cleavage of the Si–Si bond in the Si cluster model SiH(SiH3)2-SiH3 by aqueous F⁻, 3 additional explicit H₂O, etchant at 1 mol L⁻¹, associative reaction path / DLPNO-CCSD(T)/CBS//B3LYP-D4 plus ωB97M-V/SMD solvation (remark: this method missed its lab check; no saddle was found, so a constrained structure stands in for it; in ωB97M-V/SMD it lies below a neighboring minimum, so is no barrier from that side) / Gibbs energy of the first transition state relative to the separated reactants (Si-F forms, 25 °C) 67.8 kJ/mol / Gibbs energy of the second transition state relative to the separated reactants (Si-Si breaks, 25 °C) 114.7 kJ/mol